Within DFT (r2SCAN), interstitial hydrogen in low-density amorphous InGaZnO4 (5.53 g/cm³) (H attached to Zn (1.60 Å) and a second Zn (2.04 Å), 2.55 Å from the closest O, charge state q = -1) (remark: a learned potential made the glass; this method's wavenumbers just missed their lab check) is found to have a highest-frequency H vibrational mode (harmonic) of 1671 cm-1 and a Bader atomic charge of H of -0.43 e.